Calculated properties

[PBEsol] hexagonal BaPd₂Ge [P6₃/mmc], (112̄0) surface, 10.9 Å film (remark: doubtful): DOS within ~0.2 eV of E_F = 0.677 states/eV per atom
[r²SCAN] Ca4N2ClI [R-3m], C substituting for N, 1 in 8: net spin magnetisation per cell = 1 μB
[PET-OMat-S (machine-learned potential)] tetragonal Ti₄MoN₄ [I4/m], (001) surface, 8.4 Å film: surface energy σ = 1.34 J m-2
[rev-vdW-DF2] Ga2S2Te, Bi substituting for Te in a sheet, 1 in 12: work function = 5.27 eV
[r2SCAN+D3(BJ)-ATM] orthorhombic Mg₂RhIn₃ [Pmma], neutral native Mg interstitial, 24-atom cell, from the pure elements: E_f = 1.47 eV
[r2SCAN+rVV10] monoclinic Ta₂SnO₆ [C2/m], (110) surface, 10.6 Å film: VBM depth below vacuum = 7.23 eV
[HISS] monoclinic BaV₂O₆ (barium metavanadate) [C2/m], (010) surface, 3.7 Å film (remark: doubtful: it includes the strain energy of another functional's geometry): surface energy σ = 0.29 J m-2
[SCAN] La8P4S3 [C2/m]: DOS within ~0.4 eV of E_F = 0.536 states/eV per atom
[r2SCAN-L] monoclinic B₅N₃As₂ [Cm]: computed widest DOS gap near the Fermi level E_F = 0.282 eV, computed ε(lowest unoccupied) − ε(highest occupied) = 0.282 eV
[HSE12] RbKAuSb [Amm2]: computed widest DOS gap near the Fermi level E_F = 1.686 eV, computed ε(lowest unoccupied) − ε(highest occupied) = 1.686 eV
[PBEsol] full-Heusler HfPd₂Sn: mean atomic volume = 17.3 Å^3/atom
[r²SCAN] monoclinic In₃Al₃P₅Sb [Pm], Sn substitutional on Al (site 3 of 3), 1 in 6: lattice constant a = 5.775 angstrom, length of lattice vector b = 4.152 angstrom, c = 12.42 angstrom, average distance from the impurity site to the 4 nearest atoms = 2.611 angstrom, relative change in volume per atom = 2.607 %
[r²SCAN] tetragonal Y₄SiSe₃ [I4/mmm], (100) surface, 5.7 Å film (remark: doubtful): DOS within ~0.2 eV of E_F = 0.375 states/eV per atom
[PET-OMat-S (machine-learned potential)] Fe5Ni6Ga [C2/m]: formation energy = -0.11 eV per atom
[LDA] monoclinic Hf₃TiS₅Se₃ [Cm], nanosheet, 1 layer: E_vac − E_CBM = 5.63 eV
[PBEsol] orthorhombic PbFe₂HfO₆ [Pmn2₁] (remark: not the ground state; doubtful): mean atomic volume = 10.9 Å^3/atom
[PET-MAD-S 1.6 (machine-learned potential)] Ca2LaIr [Pnma], (100) surface, 3.8 Å film: surface energy σ = 0.74 J m-2
[r²SCAN] trigonal Hf₄ZrS₁₀ [P3̄m1], neutral S vacancy (site 2 of 5), 60-atom cell, from the pure elements (remark: doubtful: it includes the strain energy of another functional's geometry): E_f = 4.41 eV
[PBEsol] hexagonal Sc₂ZrS₃ [P6₃/mmc], Mo substitutional on Zr, 1 in 6: DOS within ~0.4 eV of E_F = 0.496 states/eV per atom
[SCAN+rVV10] orthorhombic SrMg₂O₃ [Immm] (remark: doubtful: it includes the strain energy of another functional's geometry): formation energy = -3.04 eV per atom
[HSE06] monoclinic Sc₂MnFeCGe₂ [Cm], (010) surface, 3.7 Å film: computed VBM–CBM gap = 0.00 eV
[HLE17] Ga4NP2As [P3m1], (11-20) surface, 9.3 Å film (remark: doubtful: the cells may differ in a second way, such as a distortion that only some of them made, so their differences needn't come from the stated change): computed minimum direct band gap = 1.462 eV
[HSE06] Hg5S2Se2Te [I-4m2], (100) surface, 4.3 Å film: E_vac − E_CBM = 4.00 eV
[SCAN+rVV10] trigonal CrWCN [P3m1], (112̄0) surface, 4.2 Å film: DOS within ~0.2 eV of E_F = 0.575 states/eV per atom, degree of spin polarisation around E_F = -15.74 %, largest single-site spin moment (m_max) = 1.527 μB
[HSEsol] Pb3Sn2Se2Te3 [R3m], (11-20) surface, 8.8 Å film: VBM depth below vacuum = 4.84 eV
[PBEsol] MgSc₃In₂, (101̄0) surface slab, about 9 Å thick ({211} on the underlying cubic axes), with Pb for the outermost In: work function = 3.59 eV
[HSE06] tetragonal Fe₂GeSi [P4/mmm]: DOS within ~0.2 eV of E_F = 0.092 states/eV per atom
[PBEsol+DMFT] spinel nickel germanate, Se substitutional on Ni, 12.5% Se: long-time d-shell moment in the paramagnet (maximum over sites) = 1.886 μB, largest instantaneous d-shell magnetic moment = 1.918 μB
[r2SCAN+SOC] orthorhombic Zr₅C₄N [Immm], (010) surface, 7.0 Å film (remark: doubtful: it includes the strain energy of another functional's geometry): surface energy σ = 1.71 J m-2
[LDA] rhombohedral Ag₂PbSnCl₆ [R3], neutral antisite Ag on the Cl sublattice (site 2 of 2), 30-atom cell, from the pure elements (remark: doubtful: it includes the strain energy of another functional's geometry): E_f = 3.25 eV
[PBEsol] rhombohedral Sc₃C [R3̄m], (112̄0) surface, 6.5 Å film: DOS within ~0.2 eV of E_F = 1.149 states/eV per atom
[HSE06] tetragonal Sr₂Pd [I4/mcm], (101) surface, 7.6 Å film (remark: doubtful: it includes the strain energy of another functional's geometry): surface energy σ = 0.46 J m-2